Calculated properties

When the yttrium silver tin sulfide YAg$_{2}$SnS$_{4}$ (I$\bar{4}$m2, tetragonal) is calculated with r²SCAN, the DOS at the Fermi level is 0.24 per eV per atom.
When the Sr-Zn-Al compound Sr$_{3}$Zn$_{7}$Al$_{2}$ (R$\bar{3}$m, rhombohedral) is calculated with r²SCAN, the DOS at the Fermi level is 0.39 per eV per atom.
We ran r²SCAN on the lanthanum sulfide La$_{3}$S$_{4}$ (I$\bar{4}$3d, cubic) and found that its DOS at the Fermi level is 0.94 per eV per atom.
We ran r²SCAN on Ag3ScF7 (Cm) and found that its DOS at the Fermi level is 0.54 per eV per atom.